Simulation summary

1. aqueous-phase silicon–germanium bond oxidation of Si(OSiH₃)(GeH₃)₂-GeH₃ (a model cluster for SiGe covered by its native oxide) with peracetic acid as the oxidizer, oxidation by a one-step mechanism, 1 mol dm⁻³ etchant, 3 explicit water molecules added: PBE0-D3(BJ)/SMD//B3LYP-D4 (remark: this method missed its lab check; the change with temperature is unreliable; ωB97M-V's barriers for Ge and SiGe are far above those from measured etch rates) log10 of the Eyring rate constant per bond (s⁻¹) at 80 °C and 1 M etchant -2.1
2. AlMe3 adsorbed on amorphous Si3N4 with 4.3 F and 4.3 NH per nm², 0.86 intact molecules per nm²: ωB97M-V//r2SCAN+rVV10 (remark: not checked against measurements; one small patch, and a learned potential made the glass; the surface is metastable, as it has a lower form) adsorption energy with respect to half a free trimethylaluminium dimer -0.59 eV